DFT results

Within LDA + Kubo-Greenwood on PBEsol geometries, structurally amorphous Ta60N15O25 (rapidly cooled from the melt, vibrations excluded) (remark: the same calculation in r2SCAN missed its lab check on glasses; the true value may be far higher, owing to localization; a learned potential made the glass) is found to have a resistivity at 0 K of 279 μΩ·cm.

Within LDA + Kubo-Greenwood on PBEsol geometries, randomly placed Ti atoms on Ir sites in Ir in Fm-3m (12.0 per 100 lattice sites, atoms at rest, averaged over directions) (remark: spin-orbit coupling, which is left out, would probably raise it) is found to have an electrical resistivity in the T → 0 limit of 38.0 μΩ·cm and a residual resistivity per unit defect concentration of 3.2 μΩ cm per % of sites.

amorphous Ir24Ta36N40 (melt-quenched, atoms at rest) was studied in LDA + Kubo-Greenwood on PBEsol geometries (remark: the same calculation in r2SCAN missed its lab check on glasses; the true value may be far higher, owing to localization; its elements have begun to separate, so it may depend on the cell's size; a learned potential made the glass), where its resistivity at 0 K equals 370 μΩ·cm.

Tin atoms randomly occupying rhodium lattice sites in Rh in Fm-3m, cubic (c = 5.8/100 per lattice site, no phonons, direction-averaged) was studied in LDA + Kubo-Greenwood on PBEsol geometries, where its electrical resistivity in the T → 0 limit equals 21.0 μΩ·cm and its residual resistivity per unit defect concentration equals 3.6 μΩ cm per % of sites.

Within LDA + Kubo-Greenwood on PBEsol geometries, site-exchange disorder in MoSi2 in I4/mmm, tetragonal (LRO parameter S = 0.90 (S = 1 ordered, S = 0 random), ferromagnetic starting moments, static lattice, direction-averaged, two-current model with spin channels in parallel) (remark: not checked against measurements; spin mixing could raise it; the true value may be far higher, owing to localization; the host has few or slow carriers, so it may be off severalfold; relaxed without spin) is found to have an electrical resistivity in the T → 0 limit of 419 μΩ·cm.

Tin atoms randomly occupying molybdenum lattice sites in Mo in Im-3m, cubic (c = 12.0/100 per lattice site, no phonons, direction-averaged) was studied in r2SCAN + Kubo-Greenwood on PBEsol geometries, where its electrical resistivity in the T → 0 limit equals 104 μΩ·cm and its residual resistivity per unit defect concentration equals 8.7 μΩ cm per % of sites.

Within r2SCAN + Kubo-Greenwood on PBEsol geometries, fluorine atoms randomly occupying ruthenium lattice sites in Ru in P6_3/mmc, hexagonal (c = 3.1/100 per lattice site, no phonons, direction-averaged) (remark: many defects may have changed form on relaxing) is found to have an electrical resistivity in the T → 0 limit of 24.9 μΩ·cm and a residual resistivity per unit defect concentration of 8.0 μΩ cm per % of sites.

Within r2SCAN + Kubo-Greenwood on PBEsol geometries, niobium atoms randomly occupying aluminum lattice sites in Nb3Al in Pm-3n, cubic (6.2 defects per 100 lattice sites, i.e. 25% of the Al sublattice, static lattice, directionally averaged) (remark: may be somewhat high, as the method gives the perfect crystal a resistivity too) is found to have an electrical resistivity in the T → 0 limit of 61.9 μΩ·cm and a residual resistivity per unit defect concentration of 9.9 μΩ cm per % of sites.